According to r2SCAN, Cu2Al2TeS3 (C2) has a largest Pockels coefficient of 1.45 pm/V, a largest n3r of 25.5 pm/V and a largest n3r over the permittivity along the field of 2.84 pm/V.